Simulation summary

1. RuCl4* + AlH3* → AlH3Cl* + RuCl3* on RuAl(100) (Al termination): optB88-vdW//rev-vdW-DF2 (remark: the same calculation in rev-vdW-DF2 missed its lab check) activation barrier from reactants adsorbed at infinite separation 0.62 eV
2. the aqueous cleavage of the Ge-H bond of Ge(SiH3)2(OH)-H (a cluster model of SiGe) by HF2⁻, 3 further explicit waters, etchant at 1 mol/L, direct path with no adduct: B3LYP-D4/C-PCM (remark: this method missed its lab check; ωB97M-V's barriers for Ge and SiGe are far above those from measured etch rates) free energy rise between the two structures that determine the ωB97M-V barrier (25 °C) 115.1 kJ mol⁻¹
3. Al3Sc [Pm-3m], Ni impurity, rich limits set by the pure elements or spontaneous vacancies, ignoring other compounds: optB86b-vdW on r²SCAN geometries (remark: the same calculation in r2SCAN missed its lab check) activation energy for Al-vacancy-mediated diffusion at equilibrium under Al-rich conditions, referenced to the most stable site 2.74 eV, equilibrium activation energy Q for diffusion via Al vacancies in the Sc-rich limit, measured from its lowest-energy site 2.10 eV
4. In [I4/mmm], (111) top surface, current in that plane and perpendicular to [1-10], single crystal with fully diffuse surfaces: r²SCAN + a Boltzmann size-effect model ρ_film (5 nm, 295 K) 17.2 uOhm cm, ρ_film (10 nm, 295 K) 13.5 uOhm cm, ρ_film (20 nm, 295 K) 11.7 uOhm cm
5. clean Si-Co-Si trilayer-terminated CoSi2(111), surface Co atom (bonded to 7 Si, and to S of the adsorbate; 0.3 Å below the adsorbate-free surface's top heavy atom) beside intact adsorbed MeSH, coverage 0.91 per nm²: r²SCAN on r²SCAN+rVV10 geometries ground-state partial charge on Co from Bader analysis -0.64 e, QTAIM charge of Co in the presence of the core hole, including the hole's charge -0.44 e
6. otherwise uncovered silicon (001) surface with 2×1 periodicity, reaction SiCl3* → SiCl2* + Cl* (decomposition of an adsorbed fragment; the group's Cl moves to a surface Si atom that is two bonds from its site, and its Si atom bonds to a surface Si atom that is two bonds from its site) at the two atoms of one dimer (Si-SiCl3 and Si-Cl), 2.36 nm² cell: HSE06-D3(BJ)//r²SCAN+rVV10 (remark: not checked against measurements) ΔE to the best-site product found -0.73 eV
7. gas-phase dissociative ionization e⁻ + Mg(OH)(OMe) → Mg(OH)⁺ + OCH3 + 2 e⁻: CCSD(T)//ωB97X-D3(BJ) (remark: not checked against measurements) thermodynamic energy threshold E_thr at 0 K 11.55 eV
8. gas-phase dissociative ionization e⁻ + ZnCl2(thf) → ZnCl(thf) + Cl⁺ + 2 e⁻, thf: tetrahydrofuran: r²SCAN-D4//ωB97X-D3(BJ) (remark: not checked against measurements) thermodynamic energy threshold E_thr at 0 K 17.63 eV
9. bare TiN(100) surface, reaction MoF6 → MoF6* (between the inhibitors) at a full inhibitor layer of butanethiol (bound by BuSH → C4H9S* + ½ H2; 5.6 per nm²), less one molecule per cell,, 1.78 nm² cell: rev-vdW-DF2//r²SCAN+rVV10 (remark: not checked against measurements; the adsorbed precursor is ionized, so this holds only at about one per cell; the inhibitors move aside, over an unknown barrier; the reference layer relaxed to a lower form; the top may be a constrained point on the way into the layer) energy barrier with respect to the adsorbed state 0.18 eV
10. shorted metal-ferroelectric-metal structure of Pca2_1 Hf0.5Zr0.5O2(001) with V(110) as top and bottom electrodes, 8 cation planes thick, ordered alloy, bcc V strained to fit the film, abrupt single-domain model, polarization counted from cubic fluorite: RPBE on r²SCAN+rVV10 geometries (remark: not checked against measurements) internal electric field along the film normal (positive along the polarization) -2.5 MV/cm
11. TiCl4 on Ge(111) whose top Ge atoms each carry one H, coverage 0.80 per nm², intact: rev-vdW-DF2//r²SCAN+rVV10 (remark: not checked against measurements; the gap nearly closes, so it's sensitive to the cell and method) adsorbate binding energy E_b (more negative = stronger binding) -0.29 eV
12. decomposition of adsorbed CH2NH to adsorbed CHNH and adsorbed H on silicon-terminated TiSi(210) (indexed with b < c < a): RPBE//rev-vdW-DF2 (remark: not checked against measurements) reaction energy relative to isolated adsorbed species, without coadsorbate interactions 0.18 eV
13. RP-phase Ba2HfO4, (001) film at 0% biaxial strain, space group I4/mmm, the ideal Ruddlesden-Popper cell's axes a ≤ b: DFT-LDA (remark: the same calculation in r2SCAN+rVV10 missed its lab check; r2SCAN+rVV10 missed a lab check of how strain shifts anatase's soft mode) wavenumber of the soft transverse optical phonon polarised along a 99 cm-1, soft-mode frequency (E ∥ b) 99 cm-1, soft-mode frequency along the c axis 145 cm-1, relative contribution of the soft mode to the lattice dielectric constant along a 0.61, relative weight of the soft mode in the phonon part of the permittivity (E ∥ b) 0.61, fraction of the c-axis ionic permittivity due to the soft mode 0.34
14. gaseous BF3, 10 Pa in 100 Pa of N2: unimolecular rate theory on PBE0-D3(BJ) (remark: the same calculation in ωB97M-V missed its lab check on main-group rates) log k upper limit (base 10, k in s⁻¹) for total one-step unimolecular decomposition at 100 °C -82.4, log k upper limit (base 10, k in s⁻¹) for total one-step unimolecular decomposition at 200 °C -62.2, log k upper limit (base 10, k in s⁻¹) for total one-step unimolecular decomposition at 300 °C -49.1, log k upper limit (base 10, k in s⁻¹) for total one-step unimolecular decomposition at 400 °C -39.9
15. neutral P atom interacting with a neutral Rb atom in vacuum, lowest electronic state found: scalar-relativistic r²SCAN energy difference ΔE between the second-lowest and lowest electronic configurations found at a separation of 2 Å 0.82 eV, energy difference ΔE between the second-lowest and lowest electronic configurations found at a separation of 2.2 Å 0.17 eV, energy difference ΔE between the second-lowest and lowest electronic configurations found at a separation of 2.4 Å 0.63 eV, energy difference ΔE between the second-lowest and lowest electronic configurations found at a separation of 2.6 Å 0.24 eV
16. SiO2/GaN (polar faces), O atom (bonded to 3 Si at 1.75 to 1.82 Å; 4.6 Å from the defect's centre; 4.4 Å into the amorphous SiO2 from the interface at the Ga face (0001) of GaN) at an O vacancy (charge +2; 3.6 Å into the amorphous SiO2 from the interface at the Ga face (0001) of GaN) in a stack: r²SCAN ΔSCF on HSE06 geometries (remark: atoms' shifts narrowly missed their lab check; one small model of the interface; atoms move off their sites) ΔBE (O 1s, same atom, with defect minus without) 2.93 eV
17. 4H-SiC(0001), with one H on each top Si atom, reacted O3 (split into OH (with H from the slab, on Si) and HO2 (with H from the slab, on Si)), coverage 1.02 per nm²: r²SCAN on r²SCAN+rVV10 geometries (remark: other products may be lower) ΔE_vac (adsorbate-covered minus adsorbate-free surface) -0.10 eV
18. *MoCl5 → *MoCl4 + *Cl on t-MoSi2(112) (tetragonal phase, Si-terminated): r²SCAN+rVV10//rev-vdW-DF2 (remark: this method puts whole depositions too far uphill) reaction energy relative to isolated adsorbed species, without coadsorbate interactions -0.63 eV
19. Mn at the Σ13 (320)[001] symmetric tilt grain boundary in fcc Cu, most stable site, one solute atom per 0.69 nm²: r2SCAN meta-GGA smallest Mn-Cu spacing around the Mn solute 2.68 Å, atoms-in-molecules (AIM) charge of the Mn solute atom 0.77 e, μ_Hirshfeld(Mn solute) 4.13 μ_B, manganese solute atomic volume from Voronoi analysis 14.0 Å^3
20. non-crystalline In–Ga–Zn oxide with [In]:[Ga]:[Zn] = 1:1:2, Zn atom (bonded to 4 O; 3.88 Å from the defect) at an O vacancy holding two H (charge +2; as one H on metal and a hydroxyl; the missing O was bonded to 2 In and 2 Zn; nearest metals Zn at 1.8 Å, In at 2.1 Å, In at 2.4 Å, Zn at 3.0 Å and Ga at 3.4 Å): r2SCAN meta-GGA (remark: not checked against measurements; a learned potential made the glass; without the cell's charged background, about 0.2 eV higher per unit of positive charge; with the core hole its sign may differ) initial-state contribution to the Zn 1s binding energy shift from the average over Zn atoms in the defect-free film 0.40 eV, initial-state ΔBE(Zn 1s) vs. the same atom without the defect 0.04 eV
21. HfSiO4 [I4_1/amd], substitutional La on the Hf site, in its lowest form at each charge: HSE06 hybrid DFT (remark: not checked against measurements) charge-state -1 relaxation volume, Fermi level pinned to the valence band edge 18.0 Å^3, V_rel (q = -1, E_F = CBM) 14.1 Å^3, slope of defect formation energy vs. (001) biaxial tensile strain, charge state -1, Fermi level at VBM -351 meV/%, slope of defect formation energy vs. tensile strain, uniaxial stress along [100], charge -1, Fermi level at the valence band edge -167 meV/%
22. amorphous-phase InGaZnO4, O atom (bonded to 2 Ga and 1 Zn; 3.90 Å from the defect) at interstitial H (charge -1; as H on metal; nearest metals Zn at 1.8 Å, In at 2.0 Å, Ga at 2.8 Å, Ga at 3.1 Å and In at 3.2 Å): r2SCAN meta-GGA (remark: not checked against measurements; a learned potential made the glass; usually not the lowest form at this charge; without the cell's charged background, about 0.2 eV higher per unit of positive charge; with the core hole its sign may differ) initial-state contribution to the O 1s binding energy shift from the average over O atoms in the defect-free film 0.13 eV, initial-state ΔBE(O 1s) vs. the same atom without the defect 0.28 eV
23. gas-phase DEA reaction TiCl3(NH3) + e⁻ → TiCl2(NH3) + Cl⁻: ωB97M-V//ωB97X-D3(BJ) (remark: not checked against measurements) thermodynamic energy threshold E_thr at 0 K 0.83 eV
24. R3m InGaZnO4 with 25% of the In atoms replaced by Nb (3.1×10²¹ cm⁻³), crystal with Ga and Zn in separate layers, periodic array of neutral dopants, at the undoped r2SCAN lattice, site symmetry 3m, no spin-orbit coupling: TASK on r²SCAN geometries (remark: not checked against measurements; another form is close in energy, and other methods may prefer it; dopant states pin the Fermi level, so the carrier count is an estimate) host-core-aligned shift of the valence band maximum (VBM) with doping -0.012 eV, Bloch character retained by the valence band edge 98 %, Nb character of the VBM 0.1 %, energy of the minority-spin valence band edge relative to the majority-spin edge 0.002 eV, ΔE_C on doping (host-core aligned) 0.164 eV, CBM spectral weight 79 %
25. gaseous CCl3I, name: trichloroiodomethane: r²SCAN-D4//ωB97X-D3(BJ) (remark: this method's mean absolute error is over its lab check's limit) vertical ionization potential 9.56 eV
26. GaSb [F-43m], Shockley partial of 90° character, Burgers vector 1/6⟨112⟩, line along ⟨110⟩, glide plane (111), core structure: glide set, with the double-period reconstruction, dipole array with cores 21 Å apart: dielectric-dependent r²SCAN hybrid on r²SCAN geometries (remark: the same calculation in HSE06 missed its lab check) E_HOMO − E_VBM(bulk) over both dislocation cores, with bulk E_g = 0.7 eV 0.09 eV, lowest unoccupied level relative to the bulk VBM (over both cores, bulk band gap 0.7 eV) 0.61 eV
27. the first transition state in the aqueous cleavage of the As-O bond of As(OH)2-OAs(OH)2 (a cluster model of the native oxide of a III-V compound of As) by F⁻, 3 further explicit waters, etchant at 1 mol/L, associative path; at this point: As-F forms: ωB97M-V/SMD//B3LYP-D4 (remark: the vibrations don't confirm a saddle) As(central)–O(leaving) Wiberg index 0.71, partial charge on the central As from IAO population analysis 1.33 e, IAO atomic charge on the departing O atom -0.90 e, WBI(As–F, forming) 0.13
28. monoclinic (P21/c) HfO2 with Gd on 12.5% of the cation sites, Si on 6.25% of the cation sites and compensating vacancies on 3.12% of the O sites, stress-free, one quasi-random Hf26Gd4Si2O62 cell: GGA-PBEsol (remark: not checked against measurements) ε_∞ (mean) 4.69
29. P42/nmc HfO2 containing 3.12 cation% Sn and non-compensating O vacancies on 3.12% of the O sublattice, stress-free, one quasi-random Hf31SnO62 cell: HSE06 hybrid DFT (remark: not checked against measurements; the tetragonal cell is distorted, and is tetragonal only on average; the cell is held, and may deform if free) ε_∞ (mean) 4.66
30. gas-phase reaction e + SiCl(OH)2 → Si(OH)2 + Cl⁺ + 2e: r²SCAN-D4//ωB97X-D3(BJ) (remark: not checked against measurements) thermodynamic energy threshold E_thr at 0 K 16.08 eV
31. amorphous In-Zn-O with In:Zn = 1:2, In atom (neighbours O at 2.09, 2.16, 2.17 and 2.17 Å; nearest metal Zn at 2.99 Å; 1.67 Å from the defect) with the most spin in its sphere at an O vacancy (charge +1; the missing O was bonded to 2 In and 2 Zn; nearest metals In at 1.7 Å, Zn at 2.2 Å, Zn at 2.5 Å, In at 2.6 Å and Zn at 2.9 Å): LAK on r²SCAN geometries (remark: not checked against measurements; a learned potential made the glass; it may ionize in a larger cell; the isotropic part lacks core polarization; this form is never the stable one in HSE06) a_iso(¹¹⁵In) 2744 MHz, ¹¹⁵In A-tensor principal value (smallest by absolute value) 2648 MHz, intermediate-magnitude principal value of the ¹¹⁵In hyperfine tensor 2653 MHz, principal value of A(¹¹⁵In) with the largest magnitude 2931 MHz
32. non-crystalline In–Ga–Zn oxide with [In]:[Ga]:[Zn] = 1:3:6, O atom (bonded to 3 Zn; to 1 In and 2 Zn without the defect; 2.94 Å from the defect) at an O vacancy holding one H (charge -1; as H on metal; the missing O was bonded to 1 In, 1 Ga and 2 Zn; nearest metals Ga at 1.9 Å, Zn at 2.0 Å, Zn at 2.3 Å, In at 2.9 Å and Zn at 3.5 Å): r2SCAN meta-GGA (remark: not checked against measurements; a learned potential made the glass; it may ionize in a larger cell; metals trap two of the electrons, and in HSE06 such forms are almost never as stable as charge +1; without the cell's charged background, about 0.2 eV higher per unit of positive charge; with the core hole its sign may differ) initial-state contribution to the O 1s binding energy shift from the average over O atoms in the defect-free film -0.71 eV, initial-state ΔBE(O 1s) vs. the same atom without the defect -0.03 eV